Calculated properties

cubic InP (F-43m), Mg_i center, net charge +2 e; r2SCAN meta-GGA; separation between the magnesium atom and each of its 4 nearest phosphorus atoms: 2.55 Å; Mg–P stretching force constant for the 4 nearest P neighbors: 3.1 eV/Å²; separation between the magnesium atom and each of its 6 nearest indium atoms: 3.13 Å; Mg–In stretching force constant for the 6 nearest In neighbors: 1.7 eV/Å²
zinc-blende AlP (F-43m), Mg on Al's site, charge -1; DFT (PBEsol); separation between the magnesium atom and each of its 4 nearest phosphorus atoms: 2.47 Å; Mg–P stretching force constant for the 4 nearest P neighbors: 5.1 eV/Å²